DFT results

DFT (r2SCAN) run on HfPdPb (F-43m, No. 216) finished: effective mass of electrons = 0.51 m₀
rev-vdW-DF2 run on β-vanadium(V) oxide (P21/m, No. 11), (001) in-plane biaxial strain of +1% (remark: doubtful) finished: effective mass of electrons = 1.08 m₀
r2SCAN+D3(BJ)-ATM run on C28H16N2 (C2/c, No. 15), applied [010]–[001] shear of +2.4% (remark: doubtful) finished: effective mass of electrons = 4.37 m₀
MN15-L run on Cd2Zn2Se3Te (C2, No. 5) finished: effective mass of electrons = 0.12 m₀
PBEsol+D3(BJ)-ATM run on LaBi2O4Cl (P4/mmm, No. 123) finished: effective mass of electrons = 0.25 m₀
DFT (r2SCAN) run on Na2Au2SeS5 (C2, No. 5) finished: effective mass of electrons = 0.53 m₀
hybrid DFT (HSE06) run on AuAlSiSe4 (I-4) finished: effective mass of electrons = 0.19 m₀
TASK run on CsTlF2 (Amm2, No. 38) (remark: doubtful) finished: effective mass of electrons = 0.59 m₀